DFT results

Crystal  Symmetry  Case  Functional  Remark  Substitution energy [eV]
Cs₂HfLi₂Se₄  C222, #21  Ba-on-Cs substitution, 1 in 8  r2SCAN+D3(BJ)  doubtful: it includes the strain energy of another functional's geometry  0.48
AgBa₃Sr₃Zn₂  P31m, #157  Hg-on-Zn substitution, 1 in 6  HSE06 hybrid DFT  -  -0.88
Ge₂MgRu₂  P4/mbm, #127  Pt-on-Ru substitution, 1 in 12  SevenNet-0 (machine-learned potential)  -  -0.53
F₆PbRb₂Zn  Fm3̄m, #225  Cl-on-F substitution, 1 in 24  PBEsol+D3(BJ)  doubtful: it includes the strain energy of another functional's geometry  2.05